Simulation summary

According to r²SCAN+U+rVV10 shifted to the HSE06 gap, Cl<sub>6</sub>CrKY (space group C2/c, No. 15) has a n(0) of 1.66, a high-frequency dielectric constant of 2.74, an optical constant n at 589 nm of 1.68, a Δn(λ → ∞) of 0.039, a birefringence at 589 nm of 0.042 and an Abbe number (ν<sub>d</sub>) of 45.
According to DFT-r2SCAN, tricadmium tellurate (Cd<sub>3</sub>TeO<sub>6</sub>) (space group R-3, No. 148) has a slope of E<sub>g</sub> versus pressure of 39.3 meV/GPa, a computed band gap volume deformation potential of -4.95 eV, a computed slope of the minimum direct gap vs. ln(V/V<sub>0</sub>) of -3.79 eV and a bulk modulus B of 126 GPa.